Calculated properties

gaseous Mo(NtBu)2Me, name: bis(tert-butylimido)(methyl)molybdenum | G0W0@ωB97X-D3(BJ)//ωB97X-D3(BJ) (remark: not checked against measurements) | binding energy of the occupied level numbered 19 from the HOMO, degenerate sets counted once 17.5 eV | binding energy of the occupied level numbered 20 from the HOMO, degenerate sets counted once 21.2 eV | binding energy of the occupied level numbered 21 from the HOMO, degenerate sets counted once 22.2 eV | binding energy of the occupied level numbered 22 from the HOMO, degenerate sets counted once 22.6 eV | binding energy of the occupied level numbered 23 from the HOMO, degenerate sets counted once 26.4 eV
OH⁻ attack on Si(SiH3)3-H (a cluster representing silicon) with Si–H cleavage in water, no further explicit waters, etchant at 1 mol/L, associative path | DLPNO-CCSD(T)/CBS//B3LYP-D4 plus ωB97M-V/SMD solvation (remark: this method missed its lab check; with so few waters the barrier may be far off) | effective activation Gibbs energy at 25 °C (maximum rise above the lowest preceding minimum, reactants included) 44.5 kJ/mol | decadic logarithm of the Eyring–Polanyi rate per bond in s⁻¹ at 25 °C with etchant at 1 mol dm⁻³ 5.0